[r²SCAN] Nb₂RhPd in P4/mmm, tetragonal: Drude plasma energy ħΩ_p = 6.60 eV, r.m.s. Fermi speed = 5.56 ×10⁵ m/s, ρλ = 6.92 ×10⁻¹⁶ Ω m², minimum plasma frequency = 6.43 eV, ωp,max = 6.94 eV, ρλ product along the best axis = 6.37 ×10⁻¹⁶ Ω m²
[r²SCAN] La₃Pd₄Al₄ in Immm, orthorhombic: K0 = 93 GPa
[r2SCAN+U] Li₂VBr₂Cl₂ in Cmmm, orthorhombic: avg. Bader vol. (Li) = 3.9 Å^3, avg. Bader vol. (V) = 11.7 Å^3, avg. Bader vol. (Br) = 34.0 Å^3, avg. Bader vol. (Cl) = 30.6 Å^3
[r²SCAN] Nd₂B₈O₁₅ in P2/c, monoclinic: avg. Bader vol. (Nd) = 15.9 Å^3, avg. Bader vol. (B) = 1.1 Å^3, avg. Bader vol. (O) = 11.4 Å^3
[r²SCAN] PdAuZn₅ in P4/mmm, tetragonal: interband ε2 at 0.5 eV = 87, interband ε2 at 0.75 eV = 56, interband ε2 at 1 eV = 31, interband ε2 at 1.25 eV = 22, interband ε2 at 1.5 eV = 13, interband ε2 at 2 eV = 11
[r²SCAN] Ca8Mg2Ga in C2/m: elastic modulus c44 = 15.9 GPa, elastic modulus c55 = 9.0 GPa, elastic modulus c66 = 12.7 GPa, elastic modulus c15 = -4.3 GPa, elastic modulus c25 = 0.9 GPa, elastic modulus c35 = 2.7 GPa
[r²SCAN] Li₂PtCl₄ in P4/mmm, tetragonal: conduction-band density-of-states effective mass = 1.1 m₀, conduction-band effective DOS at 300 K = 2.7e+19 per cm³, energy difference between the first and second conduction bands = 4.36 eV, effective hole mass = 0.98 m₀, hole density-of-states effective mass = 3.3 m₀, hole effective density of states (Nv) at 300 K = 1.5e+20 per cm³
[r2SCAN+rVV10] Tl₃Cr₂PaSe₆ in C2/m, monoclinic: Drude plasma energy ħΩ_p = 1.49 eV, r.m.s. Fermi speed = 2.12 ×10⁵ m/s, ρλ = 50.6 ×10⁻¹⁶ Ω m², minimum plasma frequency = 1.38 eV, ωp,max = 1.66 eV, ρλ product along the best axis = 42.5 ×10⁻¹⁶ Ω m²